Calculated properties

formula, system, method, remark, result
AlN(10-10) with each surface Al terminated by one F and each surface N by one H, "etch step *AlF + *NH + HF(g) → *AlF-F + *NH-H (HF splitting its H-F bond over AlF and NH), simulation cell of 0.93 nm²", r2SCAN+rVV10, charges from the smooth valence density, "Bader charge QB (reacting Al, TS) 2.47 e; Bader charge QB (reacting N, TS) -1.99 e; Bader charge QB (reacting F, TS) -0.81 e; Bader charge QB (reacting H, TS) 0.59 e"
a-Al2O3 (7.2 OH/nm²), "reaction PhPO3H2 → C6H6O3P* + H* (by O-H scission; PhPO3H2 = phenylphosphonic acid), A = 1.11 nm² per cell", r2SCAN+rVV10, one patch of a glass that a learned potential made; other bonds change too; the slab has a lower form, "qB(reacting Al, TS) from Bader charge analysis 2.60 e; qB(reacting H, TS) from Bader charge analysis 0.64 e"
otherwise clean (110)-oriented AlAs surface, "reaction PH3(g) + CH3* → PH2* + CH4(g) (exchange with a surface group; the molecule's H atom bonds to the surface group's C atom, and the rest of the molecule stays on the surface) at a surface Al atom, H on an adjacent As, 1.36 nm² surface cell", r2SCAN+rVV10, -, net charge of the reacting Al atom from Bader analysis of the transition state 2.17 e; net charge of the reacting C atom from Bader analysis of the transition state -0.67 e; net charge of the reacting P atom from Bader analysis of the transition state 0.51 e; net charge of the reacting H atom from Bader analysis of the transition state 0.22 e
(110) NiAl with 1.1 Br nm⁻² on its terrace, "etch step *AlBr + *Br → AlBr2(g) (the Al is an adatom, and takes Br from the terrace), surface area of 0.92 nm² per cell", r2SCAN+rVV10, -, Bader charge of the reacting Al atom in the activated complex 1.78 e; Bader charge of the reacting Br atom in the activated complex -0.69 e
a-SiO2 with 4.1 OH/nm², "reaction O-H* + O-AlCl2* → (O)2AlCl* + HCl (later ligand exchange; following O-H* + AlCl3 → O-AlCl2* + HCl; the grafted Al is bonded to one O and one OH of the surface), A = 1.45 nm² per surface cell", r2SCAN+rVV10, one patch of a glass that a learned potential made, net charge of the reacting Al atom from Bader analysis of the transition state 2.54 e; net charge of the reacting Cl atom from Bader analysis of the transition state -0.39 e
(110) RuAl with 1.0 Cl nm⁻² on its terrace, "etch step *Al + *Cl → AlCl(g) (the Al is an adatom, and takes Cl from the terrace), surface area of 1.00 nm² per cell", r2SCAN+rVV10, r2SCAN+rVV10's magnetism here may be an artefact, Bader charge of the reacting Al atom in the activated complex 1.44 e; Bader charge of the reacting Cl atom in the activated complex -0.82 e
AlF3/α-AlF3(01-12) with one AlF3 unit added, "ligand transfer F* + HBr → Br* + HF, which hands Br to the added Al atom (originally bonded to 5 F), surface area of 1.92 nm² per cell", r2SCAN+rVV10, -, Bader charge of the reacting Al atom in the activated complex 2.63 e; Bader charge of the reacting F atom in the activated complex -0.79 e; Bader charge of the reacting H atom in the activated complex 0.54 e; Bader charge of the reacting Br atom in the activated complex -0.57 e